Simulation summary

crystal & symmetry & theory & result \\
\hline
Ba3SrZn2W2O12 & R3m & r²SCAN & elastic stiffness C11 247 GPa; elastic stiffness C12 102 GPa; elastic stiffness C13 86.2 GPa; elastic stiffness C33 263 GPa; elastic stiffness C44 55.9 GPa; elastic stiffness C14 -22.1 GPa \\
brownmillerite-type Sr$_{2}$Fe$_{2}$O$_{5}$ & Ima2, no. 46 & r2SCAN+U and HSE06 & elastic stiffness C44 52.0 GPa; elastic stiffness C55 62.6 GPa; elastic stiffness C66 67.7 GPa \\
AgAlSeS & Cc, no. 9 & r²SCAN & elastic stiffness C11 96.0 GPa; elastic stiffness C12 41.5 GPa; elastic stiffness C13 54.4 GPa; elastic stiffness C22 98.7 GPa; elastic stiffness C23 56.3 GPa; elastic stiffness C33 74.3 GPa \\
Th-Pt-Sn compound ThPtSn & F-43m, no. 216 & r²SCAN & elastic stiffness C11 198 GPa; elastic stiffness C12 76.9 GPa; elastic stiffness C44 38.0 GPa \\
K2SmP2S7 & C2 & r2SCAN+rVV10 and r2SCAN & elastic stiffness C44 1.0 GPa; elastic stiffness C55 2.8 GPa; elastic stiffness C66 14.6 GPa; elastic stiffness C15 3.8 GPa; elastic stiffness C25 2.9 GPa; elastic stiffness C35 3.8 GPa \\
TiSnO$_{4}$ (titanium tin oxide) & Cm, no. 8 & r²SCAN & elastic stiffness C44 82.5 GPa; elastic stiffness C55 129 GPa; elastic stiffness C66 76.0 GPa; elastic stiffness C15 28.5 GPa; elastic stiffness C25 67.9 GPa; elastic stiffness C35 28.3 GPa \\
AgAlGeSe$_{4}$ & I-4, no. 82 & r2SCAN+rVV10 and r2SCAN & elastic stiffness C11 56.3 GPa; elastic stiffness C12 24.6 GPa; elastic stiffness C13 35.4 GPa; elastic stiffness C33 55.3 GPa; elastic stiffness C44 28.0 GPa; elastic stiffness C66 25.1 GPa \\
AgHg$_{2}$BS$_{4}$ & Pmn2$_{1}$, no. 31 & r²SCAN & elastic stiffness C44 18.4 GPa; elastic stiffness C55 21.0 GPa; elastic stiffness C66 18.7 GPa \\